Q: What does hybrid DFT (HSE06) give for the (101) surface of orthorhombic IO$_{2}$F [P2$_{1}$2$_{1}$2$_{1}$] (top layer F, then O, from the bulk band edges)?
A: The ionisation energy is 8.35 eV.